Task: estimate the optB88-vdW//r²SCAN+rVV10 result for the reaction Mo(MeCp)(CO)2(NO) → O* + C8H7MoNO2* (Mo(MeCp)(CO)2(NO) = dicarbonyl(methylcyclopentadienyl)(nitrosyl)molybdenum) at a full inhibitor layer of bis(dimethylamino)dimethylsilane (bound by SiMe2(NMe2)2 → SiC4H12N* + C2H6N*; 1.3 per nm²), less one molecule per cell, on bare W(110) (1.48 nm² cell) (remark: not checked against measurements).
Answer: reaction energy (from the separated reactants to the adsorbed products) -9.77 eV